Computed values

Formula  Symmetry  Case  Method  Remark  Result  measured
TiSiC2  P3m1  -  PET-OMat-S (machine-learned potential)  -  ΔEf -0.12 eV per atom  -
SnGeSi4O12  No. 5  -  GGA-PBEsol  -  hole effective mass (harmonic mean over directions) 3.140 m_0; ΔH_mix relative to GeSi2O6 (C2) and SnSi2O6 (C2) 2.958 meV per atom  -
BaSO3  No. 62  -  MS2  -  computed band gap Eg 5.01 eV  -
ordered W0.5Mo0.5SSe  No. 6  -  GFN1-xTB (tight binding)  doubtful: it relaxed to a cell whose proportions differ from the given one's by over 8%  G_Hill 31.74 GPa; Young's modulus E in the Hill approximation 79.55 GPa; ν_VRH 0.253  -
β-GaS  -  isolated sheet, 2 layers  PBE+D3  -  IP 5.85 eV  GaS (P63/mmc): ionisation energy = 6.5 eV
TiSSe  No. 156  isolated sheet, 3 layers  LDA  -  cleavage energy Ecl 0.37 J m-2  -
ordered In0.25Ga0.25Al0.5N(11-20) surface  No. 156  6.5 Å film  HSE06@PBE  -  IP 6.31 eV  -
FeB-type MnB  Pnma  (001) surface, 6.2 Å film  GGA-PBE  -  surface formation energy 3.26 J m-2  -
TlAlF4 (thallium aluminum fluoride)  No. 123  -  AM05  -  mean electronic dielectric constant ε∞ 2.779; orientationally averaged refractive index in the long-wavelength limit 1.667; optical birefringence (extraordinary minus ordinary) -0.111  -
RbAlHf2S5O  No. 38  -  SevenNet-l3i5+D3(BJ) (machine-learned potential)  -  ΔEf -1.64 eV per atom  -
ordered GeS0.5Te0.25Se0.25  No. 6  -  GGA-PBE  doubtful: it includes the strain energy of another functional's geometry  ΔH_mix relative to Ge2SSe (P21/m) and Ge2STe (P21/m) 6.397 meV per atom  -
ordered Hf0.5Ti0.5N(010) surface  No. 12  7.7 Å film  r²SCAN  -  density of states within about 0.2 eV of the Fermi energy 0.496 states/eV per atom  -
rock-salt SnAs(001) surface  No. 225  11.4 Å film  GGA-PBE  doubtful  density of states within about 0.2 eV of the Fermi energy 0.448 states/eV per atom  -
TiSiO4  Cmmm  -  r2SCANh  -  computed largest energy gap near the Fermi level 2.406 eV; computed gap between the highest occupied and lowest unoccupied levels 2.406 eV  -
NbMoCo4  F-43m  -  GGA-PBEsol  doubtful: differences from other cells or methods may come from unequal k-meshes, smearings or other settings  net spin moment 0.31 Bohr magnetons per atom  -
intermetallic FeCu3(110) surface  No. 123  7.2 Å film  GGA-PBE  -  net spin moment 0.71 Bohr magnetons per atom  -